Compound	Symmetry	System	Functional	Remark	Result	experiment
BiSbTe3	Immm	(100) surface, 6.8 Å film	MACE-MPA-0 (machine-learned potential)	-	E_surf 0.24 J/m²	-
TaMoSe4	P-6m2	point defect V_Se^{0} (next to 3 Ta), 24-atom cell, from the pure elements	GGA-PBE	doubtful: it includes the strain energy of another functional's geometry	ΔE_f 2.33 eV	-
Cs2PtCl3Br3	R3m	-	r²SCAN+D3(BJ)	-	electron effective mass m* 0.88 m_e	-
zirconium germanate	I-4m2	(100) surface, 7.7 Å film	GGA-PBEsol	-	CBM depth below vacuum 4.04 eV	-
BaEuTi2O6	I-42m	-	MACE-MPA-0 (machine-learned potential)	-	formation enthalpy -3.25 eV/atom	-
In2GaSb3	Imm2	-	GGA-PBE	without LO-TO splitting	ω_max(Γ) 193 cm⁻¹	-
MnP-type nickel monosilicide	-	(110) surface, 7.0 Å film	GGA-PBEsol	-	E_surf 2.26 J/m²	-
ilmenite-type magnesium metastannate	-	(0001) surface, 18.8 Å film	GGA-PBEsol	-	calculated energy gap 2.84 eV	MgSnO3 (phase not stated): optical gap 3.38 eV (film, direct allowed, spray-deposited from 1:1 Mg:Sn solution, annealed at 500 C, Tauc plot)